Within rMGGAC, Cs4Li4Te3Se (#107) (remark: doubtful) is found to have a mean electron mass of 0.76 electron masses. Within GGA-PBEsol, ZnTiF6 (#225) (+3% biaxial strain in the (001) plane, other dimensions held) is found to have an energy relative to the unstrained cell of 16.35 meV/atom and a mean in-plane stress, positive in tension of 5.319 GPa. Ti4CN2 (#119) was studied in r²SCAN, where its resistivity at 300 K equals 47.1 μΩ cm. Within HSE, CaLa2Ir (#160) is found to have a theoretical band gap of 0.00 eV.